With B3LYP-D4/C-PCM with 12 explicit outer waters, we obtain for the [Cd(HPO4)(H2O)5] species in an aqueous medium (octahedral, singlet, ligand bound by 1 phosphoryl O, protonated at phosphoryl O; ligand, in any protonation state: phosphate) a mean bond length from Cd to the ligand's phosphoryl O of 2.299 Å, a mean bond length from Cd to water of 2.357 Å, a number of hydrogen bonds donated to the outer waters of 7 and a number of hydrogen bonds accepted from the outer waters of 7.